DFT results

formula  symmetry  system  functional  remark  result
BrGeI  -  freestanding sheet  PBEsol  doubtful: the cell and its end members may not have kept one structure  ΔE_mix vs. isostructural 2D GeI₂ and 2D GeBr₂ 4.844 meV/atom
intermetallic GaAl₅  C2/m  -  r2SCAN  -  calculated band gap Eg 0.00 eV
CN₂NbTi₂  Immm  (001) surface, 4.6 Å slab  PBE  -  electronic DOS in a window of about ±0.2 eV centered on the Fermi energy 0.446 states/eV per atom
O₁₀P₂TaV  Cm  -  MS2  doubtful: it includes the strain energy of another functional's geometry  formation energy referenced to the C2/m phases of VPO₅ and TaPO₅ 12.60 meV/atom
ordered Hf₀.₅Zr₀.₅H₂  Imma  neutral V_H defect (next to 6 H, 3 Hf and 1 Zr), periodic cell with 24 atoms  r2SCAN+D3(BJ)  -  electronic DOS in a window of about ±0.4 eV centered on the Fermi energy 0.215 states/eV per atom
HfSe₂Te₂Ti  P2/m  freestanding sheet, 1 monolayer  LDA  -  workfunction 5.20 eV
ordered HgSe₀.₄Te₀.₆  R3m  -  PBEsol  -  cell parameter a 4.509 Å; c-axis lattice parameter 55.19 Å; theoretical density 7.913 g/cm^3; mean nearest-neighbor separation 2.723 Å; shortest interatomic contact 2.648 Å
lithium gallium aluminum oxide (Li₂GaAlO₄)  C2/m  (010) surface, 4.3 Å slab  PBE+D3(BJ)  doubtful: it includes the strain energy of another functional's geometry  surface energy per unit area 2.24 J/m²
Ni3Au2Ag3Sn4  P2/m  -  PBE  -  volume 18.4 A^3/atom
CdHgTe2  P3m1  (11-20) surface, 4.6 Å film  PBEsol  -  surface energy per unit area 0.17 J/m²
intermetallic LaYAl₆  P-6m2  -  PBEsol  -  electronic DOS in a window of about ±0.4 eV centered on the Fermi energy 0.347 states/eV per atom
zirconium tantalum carbide (ZrTaC₂)  R-3m  neutral V_Zr defect, 28-atom host supercell, chemical potentials taken from the elemental phases  PBE  doubtful: it includes the strain energy of another functional's geometry  formation enthalpy 6.03 eV